First-principles data

Task: estimate the r²SCAN result for ordered BaHf0.5Ti0.5N2 (space group P4mm).
Answer: electrons per atom (filled shells, Ba 5p) 5.9, band centre from the valence band top (filled shells, Ba 5p) -12.24 eV, electrons per atom (filled shells, Hf 5d) 2.2, band centre from the valence band top (filled shells, Hf 5d) -2.76 eV, electrons per atom (filled shells, Ti 3d) 2.3 and band centre from the valence band top (filled shells, Ti 3d) -2.56 eV

Task: estimate the r²SCAN result for PtCu5Au4 intermetallic (space group P4/mmm).
Answer: electrons per atom (filled shells, Pt 5d) 9.2, band centre from the Fermi level (filled shells, Pt 5d) -3.05 eV, electrons per atom (filled shells, Cu 3d) 9.8, band centre from the Fermi level (filled shells, Cu 3d) -2.50 eV, electrons per atom (filled shells, Au 5d) 9.7 and band centre from the Fermi level (filled shells, Au 5d) -4.87 eV

Q: What does r2SCAN+rVV10 give for KMnBi (space group P4/nmm)?
A: The electrons per atom (filled shells, K 3p) is 6.0, the band centre from the valence band top (filled shells, K 3p) is -14.84 eV, the electrons per atom (filled shells, Mn 3d) is 5.4, the band centre from the valence band top (filled shells, Mn 3d) is -3.30 eV, the electrons per atom (filled shells, Bi 6s) is 1.8 and the band centre from the valence band top (filled shells, Bi 6s) is -10.46 eV.

Task: estimate the r2SCAN+rVV10 result for BiNb3Te3 (bismuth niobium telluride) (space group P63/m).
Answer: electrons per atom (filled shells, Bi 6s) 1.6, band centre from the Fermi level (filled shells, Bi 6s) -11.40 eV, electrons per atom (filled shells, Bi 6p) 3.4, band centre from the Fermi level (filled shells, Bi 6p) -3.17 eV, electrons per atom (filled shells, Nb 4d) 4.4 and band centre from the Fermi level (filled shells, Nb 4d) -2.19 eV

Task: estimate the r²SCAN result for LaPd2BiAs (lanthanum palladium bismuth arsenide) (space group P4/nmm).
Answer: electrons per atom (filled shells, As 4p) 3.5 and band centre from the Fermi level (filled shells, As 4p) -3.78 eV

Task: estimate the r²SCAN result for Sc2FeSn2 (space group C2/m).
Answer: electrons per atom (filled shells, Sn 5p) 3.3 and band centre from the Fermi level (filled shells, Sn 5p) -2.87 eV

Task: estimate the r²SCAN result for Ca2Pd4Ge3Sb (space group P-4m2).
Answer: electrons per atom (filled shells, Sb 5s) 1.6, band centre from the Fermi level (filled shells, Sb 5s) -9.83 eV, electrons per atom (filled shells, Sb 5p) 3.5 and band centre from the Fermi level (filled shells, Sb 5p) -3.70 eV

Q: What does r2SCAN+rVV10 give for antifluorite Na2Po?
A: The electrons per atom (filled shells, Po 6p) is 5.3 and the band centre from the valence band top (filled shells, Po 6p) is -0.77 eV.

Q: What does r²SCAN give for triclinic hilgardite (Ca2B5O9Cl·H2O) (space group P1)?
A: The electrons per atom (filled shells, H 1s) is 0.3, the band centre from the valence band top (filled shells, H 1s) is -7.79 eV, the electrons per atom (filled shells, B 2p) is 1.1, the band centre from the valence band top (filled shells, B 2p) is -5.14 eV, the electrons per atom (filled shells, O 2p) is 5.0 and the band centre from the valence band top (filled shells, O 2p) is -3.20 eV.

Q: What does r²SCAN give for ErBiGeO5 (space group Pbca)?
A: The electrons per atom (filled shells, Ge 4s) is 0.5, the band centre from the valence band top (filled shells, Ge 4s) is -6.68 eV, the electrons per atom (filled shells, Ge 4p) is 1.0, the band centre from the valence band top (filled shells, Ge 4p) is -3.87 eV, the electrons per atom (filled shells, O 2p) is 5.0 and the band centre from the valence band top (filled shells, O 2p) is -2.18 eV.

Q: What does r2SCAN+U give for BiUVO6 (bismuth uranium vanadium oxide) (space group P-31c)?
A: The electrons per atom (filled shells, Bi 6s) is 1.9, the band centre from the valence band top (filled shells, Bi 6s) is -9.17 eV, the electrons per atom (filled shells, Bi 6p) is 1.2, the band centre from the valence band top (filled shells, Bi 6p) is -5.12 eV, the electrons per atom (filled shells, U 6d) is 1.7 and the band centre from the valence band top (filled shells, U 6d) is -4.96 eV.

Q: What does r²SCAN give for Ba2SrAlGe2 (barium strontium aluminum germanide) (space group Ibam)?
A: The electrons per atom (filled shells, Ge 4p) is 3.8 and the band centre from the Fermi level (filled shells, Ge 4p) is -1.93 eV.